First-principles data

trigonal Ta$_{2}$NbC$_{3}$(10-10) slab in P-3m1, 5.4 Å film / revPBE / DOS within ~0.2 eV of E$_{F}$: 0.343 states/eV per atom
thortveitite-type In$_{2}$Ge$_{2}$O$_{7}$ in C2/m / PBEsol / closest atom–atom distance: 1.733 Å
monoclinic IrPtNi$_{2}$Si$_{4}$ in Pm / PBEsol / length of lattice vector a: 5.237 Å / lattice parameter b: 3.449 Å / c-axis lattice parameter: 5.881 Å / interaxial angle β in the conventional cell: 90.18 °
MoWO6 in P4mm / PBE0 (remark: doubtful: it includes the strain energy of another functional's geometry) / enthalpy of mixing ΔH$_{mix}$ from the P4/nmm end members WO$_{3}$ and MoO$_{3}$: 3.104 meV per atom
TiGe in P63/mmc, (0001) surface, 7.6 Å film / PBEsol / ionization potential: 4.65 eV
AlAs, (10-10) film, about 14 Å thick, with Sb for the outermost As / HSE06@PBE / ionization potential: 4.75 eV
hexagonal LiZnSb in P63mc, (10-10) surface, 7.7 Å film / PBE / surface energy: 0.72 J m⁻²
cubic CaMg$_{7}$Si$_{4}$ in P-43m / PBE / E$_{f}$: -0.18 eV per atom
monoclinic Ge$_{2}$Si$_{5}$ in C2/m, neutral vacancy on the Ge sublattice (next to 1 Ge and 3 Si), 42-atom cell / PBEsol / calculated occupied-unoccupied gap: 0.000 eV
trigonal TiSiC$_{2}$(11-20) slab in P3m1, 6.4 Å film / WC / calculated band gap E$_{g}$: 0.84 eV
rhombohedral ordered Mg$_{0.75}$Zn$_{0.25}$O in R-3m, neutral vacancy on the O sublattice (next to 6 Mg), 32-atom cell, from the pure elements / PBE / E$_{f}$: 6.64 eV
orthorhombic AlOCl in Pmmn, 2D slab, 1 layer / rev-vdW-DF2 / E$_{vac}$ − E$_{CBM}$: 2.22 eV
rhombohedral ordered Cd$_{0.2}$Hg$_{0.8}$S in R3m / Stillinger-Weber (force field) / volume per atom: 25.1 Å³ per atom
CaBi2 in Cmcm, (001) surface, 6.8 Å film / PBEsol / vacuum work function: 3.95 eV
orthorhombic HfZrWN$_{3}$ in Imm2 / PET-OMat-S (machine-learned potential) / E$_{f}$: -1.20 eV per atom
Ga4TeSe3 in P3m1, I substituting for Se (site 1 of 3), under +2.4% of biaxial strain in the (0001) plane, 1 in 12 / PBE+D3(BJ) / length of lattice vector a: 3.949 Å / c-axis lattice parameter: 15.87 Å / avg. dopant–NN distance (3 neighbors): 2.827 Å / volumetric strain based on volume per atom: 1.499 %